Calculated properties

Calculations on BaCoN2Sr (11-1) (C2/m) with DFT-r2SCAN yield an E_surf of 0.44 J/m2.

With DFT-r2SCAN, we obtain for Al2CaP2 (10-11) (P63/mmc) an E_surf of 1.03 J/m2.

With r2SCAN+rVV10, we obtain for the (102) surface of Cu3GeSe4 (I-42m) an E_surf of 0.64 J/m2.

With r2SCAN+rVV10, we obtain for Cd4MgTe5 (100) (I-4m2) an E_surf of 0.39 J/m2.

Calculations on NaTe2Tl3 (10-1) (C2/m) with r2SCAN+rVV10 yield an E_surf of 0.19 J/m2.

With r2SCAN+rVV10, we obtain for TiW7 (10-17) (R-3m) an E_surf of 4.24 J/m2.

Calculations on ClI3Te (110) (Pmn21) with r2SCAN+rVV10 yield an E_surf of 0.13 J/m2.

With DFT-r2SCAN, we obtain for mercury tungstate (110) (C2/c) an E_surf of 0.45 J/m2.